DFT results

| crystal | case | theory | remark | integrated IR absorption intensity per cell, polarised along the surface normal [km/mol] |
|---|---|---|---|---|
| OH-terminated α-cristobalite SiO2(101) with 4.9 single Si-OH groups per nm² | band of the antisymmetric Si-C stretch of CH3 bonded to Si (mixed with the rock of CH3 bonded to Si; one mode per cell) at the reacting site before the step O-SiMe3* + GaMe3 → O-GaMe2* + SiMe4 (earlier: SiMe3(NMe2) binds at O-H and loses NMe2 as HNMe2), in-plane cell area of 1.6 nm² | PBEsol | not checked against measurements; less sure, as it couples to atoms that were held | 0.3 |